Computed values

RPBE run on InP (space group F-43m), stretched along [111] with all other stress components relaxed to a constant 4 GPa hydrostatic pressure, stress and strain in excess of their hydrostatic values finished: true tensile stress (at 1% tensile strain) = 1.06 GPa, true tensile stress (at 2.5% tensile strain) = 2.65 GPa, true tensile stress (at 5% tensile strain) = 5.25 GPa, true tensile stress (at 7.5% tensile strain) = 7.73 GPa, true tensile stress (at 10% tensile strain) = 9.95 GPa, true tensile stress (at 12.5% tensile strain) = 11.8 GPa
r2SCAN run on 4H-SiC, Co interstitial defect (Co_i), global-minimum configuration found for each charge state (remark: not checked against measurements) finished: relaxation volume (charge +1, Fermi level at the valence band top) = 8.0 Å³, relaxation volume (charge +1, Fermi level at the conduction band bottom) = 8.4 Å³, slope of the formation energy with tensile biaxial strain in the (001) plane (charge +1, Fermi level at the valence band top) = -278 meV/%, slope of the formation energy with tensile strain under uniaxial stress along [100] (charge +1, Fermi level at the valence band top) = -111 meV/%
HSE06 on r²SCAN geometries run on amorphous oxide with a metal composition of In:Ga:Zn = 2:1:1, O atom (bonded to 2 In and 2 Ga at 1.88 to 2.47 Å), no defects, quench #3 (remark: such values missed their lab check; a learned potential made the glass) finished: quadrupole coupling C_Q of ¹⁷O = -2.52 MHz
r²SCAN+rVV10 run on polar orthorhombic Pca2_1 phase of HfO2 with 12.5% of its cations replaced by Y plane by plane in adjacent planes normal to its a axis and 3.12% of its O sites vacant for charge compensation, stress: 0, cell: Hf28Y4O62, polarization switching: homogeneous, path: via tetragonal (remark: not checked against measurements; the tetragonal structure is distorted; the reversed state isn't stable) finished: barrier to reach the tetragonal phase = 41.5 meV per formula unit
LAK ΔSCF on r²SCAN geometries run on amorphous oxide with a metal composition of In:Ga:Zn = 10:1:1, In atom (neighbours O at 2.08, 2.13, 2.13 and 2.13 Å; H at 1.83 Å; nearest metal In at 3.07 Å; 1.83 Å from the defect) at an O vacancy holding one H (charge +1; as H on metal; the missing O was bonded to 3 In; nearest metals In at 2.0 Å, In at 2.3 Å, In at 2.4 Å, In at 3.1 Å and In at 3.6 Å) (remark: not checked against measurements; a learned potential made the glass; without the cell's charged background, about 0.2 eV higher per unit of positive charge) finished: core-level In 3d binding-energy shift (relative to its element's mean in the defect-free film) = 0.11 eV
r²SCAN+rVV10 run on charge-compensated Eu-doped tetragonal HfO2 (P42/nmc) with Eu on 12.5% of cation sites and vacancies on 3.12% of O sites, zero pressure, one Hf28Eu4O62 SQS (remark: the tetragonal cell is distorted, and is tetragonal only on average) finished: mean Born effective charge of Eu = 4.04 e, mean Born effective charge of Hf = 5.20 e, mean Born effective charge of O = -2.61 e
r²SCAN ΔSCF on HSE06 geometries run on Si3N4 film on the Si(001) substrate, Si atom (bonded to 4 Si at 2.39 to 2.61 Å; 2.4 Å from the defect's centre; 2.3 Å into the Si from the interface) at a Si vacancy with added 2 H (charge 0; 4.3 Å into the Si from the interface) in a stack (remark: atoms' shifts narrowly missed their lab check; one small model of the interface; the frozen core made Si's shifts 12% too large in test molecules) finished: core-level Si 2p binding-energy shift (relative to the same atom without the defect) = 0.18 eV
ωB97M-V//PBE0-D3(BJ) run on the gas-phase reaction PH2(OtBu) → PH2(OH) + Me2C=CH2 (remark: not checked against measurements) finished: reaction enthalpy at 298 K = 67.8 kJ/mol, Gibbs energy of reaction at 298 K and 1 bar = 15 kJ/mol, Gibbs energy of reaction at 500 K and 1 bar = -21 kJ/mol, Gibbs energy of reaction at 700 K and 1 bar = -57 kJ/mol
r²SCAN molecular dynamics run on Ge (space group Fd-3m), recoiling Ge atom, bonded to 4 Ge, 144-atom cell at 0 K, kicked about 3° off [-1-1-1], 69° from pointing at a bonded neighbour, on a line that passes 2.1 Å from the Ge atom 4.2 Å ahead (remark: not checked against measurements) finished: threshold displacement energy (for any lasting damage) = 9.52 eV, threshold displacement energy (for a Frenkel pair, not necessarily of the struck atom) = 9.52 eV
rev-vdW-DF2 run on the reaction Ir(CH2CHCH2)* → Ir(CH2CHCH)* + H* on Ir(211) (remark: this method missed its lab check) finished: activation barrier from the adsorbed reactant = 0.49 eV
rev-vdW-DF2 run on RuO(CH3)F3 on the (0001) surface of ruthenium finished: net Bader charge on the adsorbate = -1.59 e, work function change on adsorption (one adsorbate per 1.02 nm²) = 0.73 eV, highest harmonic wavenumber of the adsorbate = 3028 cm-1
r²SCAN with HSE06 band edges run on Al7BN8 (space group Cm), O interstitial defect (O_i), ordered compound, μi set to the pure elements (remark: a lower state may be missing; the guest may have taken a host atom's site; not checked against measurements) finished: formation energy with Fermi level in mid gap = -1.47 eV, most stable charge with Fermi level in mid gap = 0.00 e
r2SCAN run on a-Ga-Zn-O (cation ratio Ga:Zn = 1:1), O atom (neighbours Ga at 1.86 Å (which has 4 O), Ga at 1.91 Å (4 O), Zn at 1.97 Å (3 O); 2.43 Å from the defect) at an O vacancy (charge +1; the missing O was bonded to 1 Ga and 3 Zn; nearest metals Zn at 1.9 Å, Zn at 1.9 Å, Ga at 2.0 Å, Zn at 2.1 Å and Zn at 3.7 Å) (remark: a learned potential made the glass; this form is never the stable one in HSE06) finished: net s spin on the atom (in its PAW sphere) = 0.009 electrons, net p spin on the atom (in its PAW sphere) = 0.046 electrons
r2SCAN run on La3Ta2N6 (space group I4/mmm), at the r2SCAN equilibrium geometry finished: mean Fermi velocity = 6.13 ×10⁵ m/s
TASK on r²SCAN geometries run on AlSb (space group F-43m), antiphase domain boundary on (110), in-plane biaxial strain of +2% (positive = tensile), periodic array with 30 Å spacing (remark: not checked against measurements) finished: calculated band gap narrowing = 0.437 eV, valence band edge relative to the perfect crystal's = 0.322 eV, conduction band edge relative to the perfect crystal's = -0.115 eV
r2SCAN run on additional O atom in a-Ta50Si20N30, in one cell, at the highest saddle of the easiest endless path, with nearby atoms Si 1.75, Ta 2.05, Ta 2.19, Ta 2.21 Å away (remark: a learned potential made the glass; no mode is imaginary here, as the unstable one also moves the host) finished: vibrational frequency of O in the fixed host (lowest of three modes) = 219 cm⁻¹, vibrational frequency of O in the fixed host (middle of three modes) = 499 cm⁻¹, vibrational frequency of O in the fixed host (highest of three modes) = 617 cm⁻¹
rev-vdW-DF2 run on vacancy of P beside a vacancy of P in the same plane in free-standing monolayer phosphorene (remark: such values missed their lab check) finished: transition level above valence band (0/-1) = 1.29 eV, transition level below conduction band (0/-1) = -0.51 eV, transition level relative to the vacuum level (0/-1) = -3.86 eV
r²SCAN+rVV10 run on a-Si3N4 surface at coverages of 4.3 nm⁻² for NH2 and 4.3 nm⁻² for NH, surface N atom (bonded to 3 H and Si; donating an H bond to F, donating 2 H bonds to N; 0.9 Å below the adsorbate-free surface's top heavy atom) beside reacted MoF6 (split into F5Mo (on N) and F (on Si)), at a coverage of 0.86/nm² (remark: one small patch, and a learned potential made the glass; the surface is metastable, as it has a lower form; other products may be lower) finished: shortest bond length N-H = 1.02 Å, longest bond length N-H = 1.06 Å, bond length N-Si = 1.83 Å, shortest hydrogen-bond length from H to its acceptor (donated to N) = 1.78 Å, hydrogen-bond length from H to its acceptor (donated to F) = 1.72 Å
DD-PBE0 on HSE06 geometries run on α-GaN, substitutional Mn impurity at the Ga site (MnGa), charge 0, spin 2, about C3v symmetry, nucleus: Ga with 4 N at 1.94 to 1.97 Å, 3.17 Å from the atom with the most spin, mean of 3 alike (remark: the isotropic part lacks core polarization) finished: isotropic ⁶⁹Ga hyperfine coupling a = 18.7 MHz, axial ⁶⁹Ga hyperfine coupling b (A∥ = a + 2b) = 1.20 MHz
RPBE//rev-vdW-DF2 run on dissociation of adsorbed TiI into adsorbed Ti and I atoms on the Si-terminated (021) surface of C49-TiSi2 (lattice constants a < c < b) (remark: this method puts whole depositions too far uphill) finished: reaction energy (each species adsorbed separately) = 0.71 eV
ωB97M-V/C-PCM//B3LYP-D4 run on Si–Si bond cleavage in the silicon cluster model Si(SiH3)(OH)2-SiH3 by HF with HCl in aqueous solution, 3 additional explicit water molecules, 1 M preassociated etchant, associative pathway (remark: this method missed its lab check; the change with temperature is unreliable) finished: log10 of the Eyring rate per bond in s⁻¹ (80 °C, 1 mol/L of preassociated etchant) = -3.8
transition-state theory on optB88-vdW//r²SCAN+rVV10 run on pristine TiC(100), HfCl4 adsorbed on a full inhibitor layer of butanethiol (bound by BuSH → C4H9S* + H*; 2.5 per nm²), slab cell with a surface area of 1.21 nm² (remark: not checked against measurements; with estimated vibrations) finished: Arrhenius activation energy of molecular desorption (250 °C) = 2.47 eV, log10 of the rate constant of molecular desorption in s⁻¹ (150 °C) = -11.7, log10 of the rate constant of molecular desorption in s⁻¹ (250 °C) = -6.1, log10 of the rate constant of molecular desorption in s⁻¹ (350 °C) = -2.3
rev-vdW-DF2 run on Mo(N(CH3)2)4 adsorbed on Si-terminated tetragonal MoSi2(112) precovered with 6.1 Cl per nm², lateral cell area: 1.65 nm² (remark: this method missed its lab check on clean surfaces; the surface itself rearranges; includes a transfer of charge that depends on the cell, and is probably overstated; the search may have missed a lower arrangement of the layer; may include a further rebuilding of the surface) finished: adsorption energy (negative if bound) = -1.84 eV
r2SCAN run on monoclinic HfO2, substitutional Te impurity at the O site (TeO), at the O site with 4 Hf neighbors (average distance 2.20 Å), spin moment 1 μB in the +3 charge state and 0 μB in the +2 charge state, with the +2 charge state in a metastable structure (remark: it has rearranged away from the named sites; one charge is never the lowest (negative U); such values missed their lab check) finished: relaxation energy (charge +3, from the geometry of charge +2) = 1.08 eV, Huang Rhys factor (charge +3, from the geometry of charge +2) = 34, effective phonon energy (charge +3, along the +3/+2 configuration coordinate) = 26 meV, relaxation energy (charge +2, from the geometry of charge +3) = 1.25 eV, Huang Rhys factor (charge +2, from the geometry of charge +3) = 40, effective phonon energy (charge +2, along the +3/+2 configuration coordinate) = 26 meV